DFT results

sinoite (disilicon dinitride oxide), complex of P incorporated on the Si sublattice and interstitial H, charge 0, C1 symmetry, local vibrational mode: the 2nd highest of 4, a bend or wag of H across its bond to P; r²SCAN; kinetic energy distribution (KED) fraction for the H atom in the defect: 0.93; fraction of the mode's kinetic energy on one O atom 1.61 Å from the defect P atom: 0.03
MoO2 adsorbed on O-precovered Mo(110) with 10.7 O atoms per nm², supercell area of 1.12 nm²; r²SCAN+rVV10//rev-vdW-DF2 (remark: the same calculation in rev-vdW-DF2 missed its lab check on clean surfaces; the layer rearranges into a higher form than its reference, and a lower one may exist; the layer has a lower arrangement that the search missed); adsorbate binding energy (negative = attractive): -4.31 eV
polar orthorhombic (Pca21) ZrO2 with Ge on 3.12% of the cation sites, stress-free, one quasi-random Zr31GeO64 cell, single domain, axis 1 the long one and 3 along the polarization as counted from fluorite; r²SCAN+rVV10 (remark: not checked against measurements); elastic stiffness C11: 346 GPa; elastic stiffness C22: 379 GPa; elastic stiffness C33: 378 GPa; elastic stiffness C23: 127 GPa; elastic stiffness C13: 103 GPa; elastic stiffness C12: 132 GPa
hydroxylated α-Al2O3(0001) surface with 15.3 bridging OH groups per nm², F atom (bonded to W; accepting an H bond from O; one of 5 alike) of intact adsorbed WF6, at a coverage of 0.73/nm²; r²SCAN ΔSCF on r²SCAN+rVV10 geometries (remark: not checked against measurements; a bond of the surface opens); initial-state component of the F 1s binding energy shift with respect to F bound to W in gaseous WF6: -2.97 eV
tungsten disilicide in I4/mmm, #139, vacancy-mediated migration of La, at a Si lattice site with a paired Si vacancy, rich limits bounded by the pure elements or by spontaneously forming vacancies, no competing compounds included; optB86b-vdW on r²SCAN geometries (remark: the same calculation in r2SCAN missed its lab check; may not be converged with the cell's size; an upper bound; diffusion in real samples may be far faster); W-rich activation energy for diffusion via equilibrium vacancies: 1.03 eV; Si-rich activation energy for diffusion via equilibrium vacancies: 1.49 eV
Li–Rh pair (neutral atoms, isolated), lowest state found, E(AB) − E(A) − E(B); scalar-relativistic LDA (remark: not checked against measurements); interatomic potential at 0.1 Å: 9132.7 eV; interatomic potential at 0.125 Å: 6288.6 eV; interatomic potential at 0.15 Å: 4550.7 eV; interatomic potential at 0.2 Å: 2668.5 eV; interatomic potential at 0.25 Å: 1729.3 eV; interatomic potential at 0.3 Å: 1169.2 eV
the first transition state in the aqueous cleavage of the Si-Ge bond of Si(GeH3)(OH)2-GeH3 (a cluster model of SiGe) by HF2⁻, 3 further explicit waters, etchant at 1 mol/L, associative path; at this point: Si-F forms; ωB97M-V/SMD//B3LYP-D4; Si–Ge(leaving group) Wiberg bond index: 0.92; partial charge on the central Si from IAO population analysis: 1.14 e; net atomic charge of the leaving Ge from IAO population analysis: 0.17 e; forming-bond Si–F Wiberg index: 0.14
rutile stannic oxide, complex of N incorporated on the O sublattice and interstitial H, charge 0, atom: O with 3 Sn at 2.04 to 2.08 Å, 2.7 Å from the defect; PBEsol ΔSCF on r²SCAN geometries (remark: such values missed their lab check); O 1s BE shift vs. pristine crystal: -0.15 eV